DFT (PBEsol) run on triclinic Ge3Mg4N8Si in P1 finished: effective mass of electrons = 0.28 m_0
PET-MAD-S 1.6 (machine-learned potential) run on B2 MgAg in Pm-3m, (110) surface, 11.6 Å film finished: γ_surf = 0.98 J m⁻²
DFT (PBEsol) run on rhombohedral AlAsInSb in R3m, (11-20) face, 8.7 Å thick film finished: mean nearest-neighbour distance = 2.544 Å, geometric slab thickness excluding atomic radii = 7.187 Å, separation of the closest pair of atoms = 2.430 Å
DFT-LDA run on monoclinic MoTe4W in Cm, atomically thin sheet, 1L finished: calculated bandgap energy = 1.08 eV
DFT (PBEsol) run on Sr2ZnWO6 in P21/c, (010) surface, 5.6 Å film finished: γ_surf = 0.95 J m⁻²
DFT (PBEsol) run on trigonal BaO6SbTa in P312, neutral Sb self-interstitial (Sb_i), vs. pure elements, 27 atoms/cell finished: formation energy E_f = 2.55 eV
DFT (PBEsol) run on Ni4TiGeO8 in F-43m (remark: not the ground state) finished: maximum site-projected spin moment = 1.512 Bohr magnetons
PET-OMat-S (machine-learned potential) run on trigonal C5Si4Sn in P3m1, neutral C-site vacancy (V_C) (site 4 of 5), vs. pure elements, 30 atoms/cell finished: formation energy E_f = 3.73 eV
DFT (PBE) run on hexagonal HfN2W in P-6m2, (11-20) face, 5.9 Å thick film finished: vacuum work function = 4.12 eV
HSE06 hybrid DFT run on InBiPBr, S substituting for Br in a sheet, under +2% of biaxial strain in its plane, 11.1% S finished: calculated energy separation between the highest filled and lowest empty states = 0.000 eV
PBE+D3(BJ) run on monoclinic Ge3N8Si2Sn in Pm, neutral Ge-site vacancy (V_Ge) (site 3 of 3), supercell of 28 atoms finished: total spin moment per cell = 4 Bohr magnetons, maximum site-projected spin moment = 0.835 Bohr magnetons
PBE+D3(BJ) run on 1T-PtSe2, atomically thin sheet, 1L finished: energy of cleavage = 0.66 J m⁻²